freestanding (-111)-oriented monoclinic Hf0.5Zr0.5O2 (P21/c) thin film with a thickness of 6 cation layers, Hf and Zr in alternate planes, bare, doped with 1 Sr for Hf and 1 O vacancy per 44 Å² cell, dopants in the second cation layer by r2SCAN+rVV10 (remark: not checked against measurements; includes a move of the O vacancy to the surface) → ΔE_sol (host + rock-salt SrO → doped host + monoclinic HfO2) 0.878 eV per Sr, ΔE_vac(doped) − ΔE_vac(undoped) with ΔE_vac taken as dopant-side face minus far face -0.62 eV